Computed values

Q: What does r²SCAN give for sulvanite-type Cu3TaS4(310) in P-43m, no. 215 (remark: may be polar)?
A: The surface energy per unit area is 0.69 J m⁻².

Task: estimate the anisotropic Eliashberg theory in r2SCAN result for Zr3NbC in C2/m.
Answer: anisotropic Eliashberg T_c (r2SCAN, with any spin-orbit correction) 0.7 K

Q: What does r²SCAN give for Ce3Pt3Bi4 in I-43d, no. 220 (non-spin-polarized)?
A: The bulk elastic modulus is 93 GPa.
In the lab, Ce3Pt3Bi4 (I-43d) shows a bulk modulus of 95 GPa (approximate, low-temperature limit (T to 0 K), neutron diffraction under pressure).

Task: estimate the r²SCAN result for the (11-20) surface of CdAlBiTe in R3m.
Answer: surface energy per unit area 0.35 J m⁻²

Q: What does Boltzmann equation in r2SCAN+U give for huntite-type NdFe3(BO3)4?
A: The κ_C/(κ_P + κ_C) at T = 300 K (r2SCAN+U phonon BTE) is 14.89 % and the mode-averaged phonon linewidth normalized by frequency at 300 K in r2SCAN with a Hubbard U correction is 2.2 %.

Task: estimate the r2SCAN+rVV10 result for Sr3(AsO4)2 in R-3m, no. 166.
Answer: theoretical E_gap 5.06 eV

Q: What does r2SCAN+rVV10 give for Ba6BiP3 in P2_1/m, no. 11?
A: The modulus of elasticity in shear is 12 GPa and the Young modulus is 31 GPa.

Q: What does r²SCAN give for PbZrO4 in I4_1/a, no. 88?
A: The theoretical E_gap is 2.02 eV.

Task: estimate the HSE result for Ruddlesden-Popper Ca3Ti2O7 (remark: the crystal is unstable).
Answer: energy released on reaction with ice 0.54 eV per molecule

Task: estimate the DD-RSH-CAM with spin-orbit coupling result for AgCuAl2Te4 in I-4.
Answer: theoretical E_gap 2.31 eV

Task: estimate the r2SCAN+U result for MgNi4O5(O2)2 in P2/c.
Answer: bulk elastic modulus 78 GPa

Q: What does Boltzmann equation in r2SCAN+U, with Na's mass set to 4 give for NaNi2IO6 in R-3 (temperature: 300, mass of: Na, mass: 4.0)?
A: The mean relative phonon linewidth at 300 K (BTE, r2SCAN+U, one element's mass changed) is 1.98 %, the fraction of κ_L due to wave-like tunneling at 300 K from the r2SCAN+U Boltzmann transport equation with one element's atomic mass altered is 2.04 %, the relative contribution of four-phonon processes to the scattering of heat-carrying modes at 300 K, from the r²SCAN+U Boltzmann transport equation with the atomic mass of one element modified is 6.5 % and the mean free path Λ_50 at which the normalised cumulative κ_lat reaches 0.5 (r²SCAN+U BTE, one element's mass modified, T = 300 K) is 48.2 nm.

Q: What does HSE give for Sr3Ga2O6 in R-3c, no. 167?
A: The mean atomic volume is 16.2 Å³ per atom.

Q: What does GGA-PBEsol give for Mg2(BO3)F in Pnma, no. 62?
A: The static dielectric constant κ is 7.7.

Q: What does r2SCAN+rVV10 give for SrGaGeH(11-20) in P3m1, no. 156?
A: The surface energy per unit area is 0.99 J m⁻².

Task: estimate the r²SCAN result for Hf5O2N5 in C2/m, no. 12.
Answer: ξ_clean (r²SCAN) 2362 nm, defect-free London length λ_L with the r2SCAN functional 77 nm, λ_ep⟨(ħω)²⟩ with the r²SCAN functional 783 meV² and electron-phonon-coupling-weighted log-average phonon energy 29.4 meV

Q: What does HSE give for Hg2Nb2O7 in Fd-3m?
A: The theoretical smallest direct gap is 2.65 eV, the theoretical density is 8.13 g/cm³ and the energy relative to the most stable decomposition products is 4 meV atom⁻¹.

Task: estimate the r2SCAN, for the best-conducting or the mean polarisation result for V3O7 in I4/mmm, no. 139.
Answer: lowest plasmon energy (best-conducting or mean polarization) 1.04 eV

Task: estimate the HSE result for In2GeTe in I-42d, no. 122.
Answer: theoretical smallest direct gap 0.40 eV

Task: estimate the r²SCAN result for ZnS(11-20) in R3m, no. 160.
Answer: surface energy per unit area 0.51 J m⁻²

Task: estimate the linear response in r2SCAN result for Ba3Nb2S7 in I4/mmm, no. 139.
Answer: electron-phonon coupling constant λ 0.31

Q: What does G0W0 with spin-orbit coupling give for BeZnSi2P4 in I-4, no. 82?
A: The theoretical E_gap is 2.15 eV.

Task: estimate the r²SCAN result for Sc4Ru7Ge6 in Im-3m.
Answer: intermediate-to-maximum principal plasma frequency ratio 1, total solar absorptance of a smooth, flat surface 45 %, daylight transmittance at a film thickness of 10 nm 19 %, plasmonic figure of merit −ε′/ε″ at 300 nm 0.407, optical reflectivity at a wavelength of 300 nm 56 % and ΔR between polarizations at 300 nm 0 points

Task: estimate the G0W0 from r2SCAN result for 3R-CaGe2 in R-3m.
Answer: excited-electron lifetime at 2 eV from one-shot GW 6.6 fs, single-shot GW inelastic MFP of excited electrons at 2 eV 3.8 nm, single-shot GW inelastic MFP of excited electrons at 5 eV 0.9 nm, G0W0 hole lifetime at 2 eV 8.6 fs and G0W0 hole inelastic mean free path at 2 eV 3.8 nm

Task: estimate the r²SCAN result for BaAgO2 in P4/mmm.
Answer: magnetic moment per atom 0.00 μ_B/atom

Task: estimate the r²SCAN result for ZnV2O4 in Fd-3m.
Answer: theoretical density 5.26 g/cm³, energy relative to the most stable decomposition products -38 meV atom⁻¹ and cohesion energy 5.57 eV atom⁻¹
Measurements on it find a density of 5.17 g/cm³ (spinel, X-ray density).

Task: estimate the r2SCAN, harmonic result for TiMoB2 in Amm2, no. 38.
Answer: maximum phonon frequency (r2SCAN) 747 1/cm, lowest phonon frequency at cell-doubling wave vectors from r2SCAN (negative values denote imaginary modes) 165 1/cm and r2SCAN upper-to-lower edge frequency ratio of the lowest phonon band gap (1 if no gap) 1.32

Task: estimate the Boltzmann equation in r2SCAN+rVV10 result for Ag2ZnSiTe4 in I-42m.
Answer: coherence fraction κ_C/(κ_P + κ_C) at 300 K in vdW-corrected r2SCAN 8.69 %, lattice thermal conductivity anisotropy ratio κ_max/κ_min at 300 K (BTE, r2SCAN) 1.50, minimum over directions of the lattice thermal conductivity κ_l at 300 K from r2SCAN Boltzmann transport 0.92 W m-1 K-1, mode-averaged phonon linewidth normalized by frequency at 300 K in r2SCAN with van der Waals corrections 4.0 % and isotropic average of the lattice thermal conductivity tensor at 300 K (Boltzmann transport, r2SCAN meta-GGA) 1.23 W m-1 K-1

Task: estimate the phonons alone in r2SCAN, at 300 K result for Y4ZrN5 in C2/m (spin-orbit: if heavy).
Answer: resistivity due to electron-phonon scattering at 300 K 19.99 μΩ cm and r2SCAN electron mean free path at 300 K, including any spin-orbit correction 12.7 nm

Q: What does HSE give for YInSe2 in R-3m, no. 166?
A: The electron Fermi-surface complexity factor calculated with the HSE06 hybrid functional is 7.1, the smallest principal electron effective mass (HSE06) is 0.64 mₑ, the largest principal electron effective mass (HSE06) is 1.80 mₑ, the smallest HSE06-calculated vertical energy difference between the electron band and the next band near the CB edge is 0.01 eV, the assured n-type complexity factor calculated with the HSE06 hybrid functional is 7.1 and the assured HSE06 electron DOS effective mass is 3.00 mₑ.

Task: estimate the r²SCAN result for 4H-SiC in P6_3mc, no. 186.
Answer: lattice thermal conductivity along the most conductive direction at 300 K (BTE, r2SCAN) 429.34 W m-1 K-1

Task: estimate the Boltzmann equation in r2SCAN, with Ca's mass set to 87.6 result for CaBe2As2 in P-3m1, no. 164 (temperature: 300, mass of: Ca, mass: 87.6).
Answer: directionally averaged κ_L at 300 K from the r2SCAN phonon BTE with one element's mass altered 18.99 W m-1 K-1, largest eigenvalue of κ_lat (r2SCAN, phonon BTE, T = 300 K, one element's mass altered) 21.64 W m-1 K-1, minimum over directions of the lattice thermal conductivity κ_l at 300 K from r2SCAN Boltzmann transport with mass substitution on one element 13.69 W m-1 K-1, κ_lat anisotropy ratio (max/min) at 300 K from the r2SCAN phonon BTE with mass substitution on a single element 1.58, κ_lat (avg., isotopically pure, 300 K, r2SCAN-BTE, mass of one element modified) 20.01 W m-1 K-1 and r²SCAN BTE mode-averaged phonon linewidth normalized by frequency at 300 K with mass substitution on one element 0.66 %